According to r²SCAN, Cu2Au5Si in Cmcm has a d_NN(Cu–Si) of 2.43 Å, a d_NN(Au–Si) of 2.44 Å and a d_NN(Cu–Au) of 2.72 Å. At the r²SCAN level, Ti11Rh4Zn9 in Cmmm, #65 shows a d_NN(Ti–Rh) of 2.50 Å, a closest Zn–Zn contact distance of 2.66 Å, a d_NN(Rh–Zn) of 2.70 Å and a d_NN(Ti–Zn) of 2.71 Å. According to r²SCAN, Li3Ce2PaS6 in C2/m, #12 has a d_NN(Li–S) of 2.68 Å, a d_NN(Pa–S) of 2.77 Å and a d_NN(Ce–S) of 2.87 Å. According to r²SCAN, BaMgAu4Sn2 in R-3m, #166 has a d_NN(Mg–Au) of 2.78 Å, a d_NN(Au–Sn) of 2.79 Å and a d_NN(Ba–Au) of 3.43 Å. According to r²SCAN, La2ScPt4Ga3 in P-4m2 has a d_NN(Pt–Ga) of 2.54 Å, a d_NN(Sc–Pt) of 2.69 Å and a d_NN(La–Pt) of 3.25 Å. According to r²SCAN, NaTl3Zn2F8 in P-3m1, #164 has a d_NN(Zn–F) of 1.87 Å, a d_NN(Na–F) of 2.27 Å and a d_NN(Tl–F) of 2.46 Å. At the r2SCAN+U level, Na3Cr(BO3)(PO4) in P21/m, #11 shows a d_NN(B–O) of 1.33 Å, a d_NN(P–O) of 1.53 Å, a d_NN(Cr–O) of 1.95 Å and a d_NN(Na–O) of 2.23 Å. According to r²SCAN, TiPd2Au2 in C2/m, #12 has a d_NN(Ti–Pd) of 2.74 Å and a d_NN(Pd–Au) of 2.79 Å. At the r2SCAN+rVV10 level, C4H7O3N in Pc shows a d_NN(H–N) of 1.02 Å, a d_NN(H–O) of 1.02 Å, a d_NN(C–H) of 1.09 Å and a d_NN(C–O) of 1.22 Å. At the r2SCAN+rVV10 level, La8Sb4AsTe3 in R-3m, #166 shows a d_NN(La–As) of 3.16 Å, a d_NN(La–Sb) of 3.20 Å and a d_NN(La–Te) of 3.26 Å. At the r²SCAN level, Ac2Be2SiO7 in P-421m, #113 shows a d_NN(Be–O) of 1.57 Å, a d_NN(Si–O) of 1.65 Å and a d_NN(Ac–O) of 2.43 Å. According to r²SCAN, BaThF6 in P-1, #2 has a d_NN(Th–F) of 2.27 Å and a d_NN(Ba–F) of 2.63 Å. According to r²SCAN, YCo3Ga2 in P-62m, #189 has a closest Co–Co contact distance of 2.42 Å, a d_NN(Co–Ga) of 2.42 Å and a d_NN(Y–Co) of 2.78 Å. According to r2SCAN+rVV10, C2HO2Cl3 in P21/c, #14 has a d_NN(H–O) of 1.01 Å, a d_NN(C–O) of 1.22 Å, a closest C–C contact distance of 1.55 Å and a d_NN(C–Cl) of 1.76 Å. According to r2SCAN+U, FrNp3O9 in P-1 has a d_NN(Np–O) of 1.91 Å and a d_NN(Fr–O) of 3.50 Å. At the r2SCAN+rVV10 level, Sr2PuCl8 in C2/m, #12 shows a d_NN(Pu–Cl) of 2.54 Å and a d_NN(Sr–Cl) of 2.85 Å.